| Compound | Space group | System | Functional | Remark | Work function Φ [eV] |
|---|---|---|---|---|---|
| orthorhombic AsCu2SSe2 | Cmc21, no. 36 | (010) surface plane, 7.3 Å slab | DFT (r2SCAN) | - | 5.58 |
| orthorhombic Al2LuNi | Cmcm, no. 63 | (001) surface plane, 16.9 Å slab | r2SCAN+rVV10 | - | 4.09 |
| BiHfSbZr | - | (11-20) thin film, about 10 Å thick, with arsenic in place of the outermost bismuth | optB88-vdW | - | 3.89 |
| tetragonal InMnTi2 | P4/mmm, no. 123 | (110) surface plane, 8.5 Å slab | r2SCAN-L | - | 4.41 |
| orthorhombic La3NiPt2Sn2Zn | Amm2, no. 38 | (010) surface plane, 12.9 Å slab | DFT (PBEsol) | - | 2.75 |
| Ca4NSn2 | - | (001) thin film, thickness ≈ 7 Å, indices referred to the ordered cell, Mg substituted for the outermost Ca | MS-PBEl | - | 3.89 |
| tetragonal AlCaMgZn2 | I-4m2, no. 119 | (100) surface plane, 6.3 Å slab | MVS | - | 3.39 |
| antimony(III) sulfide (Sb2S3) | - | neutral S-on-Sb antisite (site 2 of 2) in a sheet, 30-site supercell | DFT (LDA) | doubtful | 4.59 |
| Ir3Rh | I4/mmm | (100) surface, 3.8 Å film | HISS | - | 5.77 |
| tetragonal As2PdZr | P4/nmm, no. 129 | (100) surface plane, 7.7 Å slab | r2SCAN+D3(BJ) | - | 4.64 |
| V8Ru | I4/mmm | (110) surface, 18.8 Å film | DFT (PBEsol) | - | 4.85 |
| CsCl-type CoSc | - | (110) surface plane, 10.9 Å slab | DFT (PBEsol) | doubtful | 3.91 |